Computed values

| crystal | space group | system | theory | remark | result |
|---|---|---|---|---|---|
| HZO | #7 | Fe_Hf, μ_tot(q = +2) = 4 μB, μ_tot(q = +1) = 5 μB, q = +2 in a metastable atomic configuration | HISS | the same atoms are lower as another defect; may be a broken-symmetry spin state; the spin is unsure; such values missed their lab check | luminescence band width at 0 K for capture of an electron by the defect with charge +2 0.55 eV |
| cubic gallium phosphide | - | H_i, μ_tot(q = 0) = 1 μB, μ_tot(q = -1) = 0 μB, q = -1 in a metastable atomic configuration | HISS | one charge is never the lowest (negative U); such values missed their lab check | luminescence band width at 0 K for capture of an electron by the defect with charge 0 0.18 eV; PL band width W(0 K) for hole capture by the -1 state 0.19 eV |